DFT results

1. NbVWSi$_6$ (Fmm2): PET-MAD-S 1.6 (machine-learned potential) ΔE$_f$ -0.37 eV atom⁻¹
2. In4PAs2Sb (P-4m2): PET-OMAD-S (machine-learned potential) ΔE$_f$ -0.15 eV atom⁻¹
3. RhCu$_2$In (P4/mmm), +2.4% [001] uniaxial strain, lateral dimensions fixed: DFT-HSE06 (remark: without LO-TO splitting) ω$_{max}$(Γ) 212 cm^-1
4. Sr2Ag8ZnHg (P-6m2): PET-OMat-S (machine-learned potential) volume per atom 22.7 Å3/atom
5. YIn3GaN5 (R3m): DFT-PBEsol polycrystalline shear modulus in the Voigt-Reuss-Hill approximation 37.76 GPa, E$_{VRH}$ 103.6 GPa, elastic modulus C$_{11}$ 211.7 GPa, elastic modulus C$_{12}$ 100.4 GPa, elastic modulus C$_{13}$ 83.25 GPa
6. In$_4$Al$_2$NAs$_5$ (Pm): DFT-PBEsol lowest zone-center optical phonon frequency (negative if imaginary) 37.97 cm^-1
7. In$_3$P$_2$Bi (I$\bar{4}$m2): r2SCAN+D3(BJ) (remark: doubtful: it includes the strain energy of another functional's geometry) ΔE$_f$ -0.18 eV atom⁻¹
8. BaAu$_2$SiSe$_2$Te$_2$ (C2), using the BaAg$_2$SiSe$_2$Te$_2$ cell parameters: DFT-PBEsol (remark: without LO-TO splitting) ω$_{max}$(Γ) 386 cm^-1